Q: What does LAK give for Y2NS (P63/mmc) (remark: doubtful: it includes the strain energy of another functional's geometry)?
A: The energy of formation is -2.02 eV per atom.

Task: estimate the AM05+SOC result for RuPt (Pmma) (on the lattice of FePt).
Answer: density of states within about 0.4 eV of the Fermi level 1.368 states/eV per atom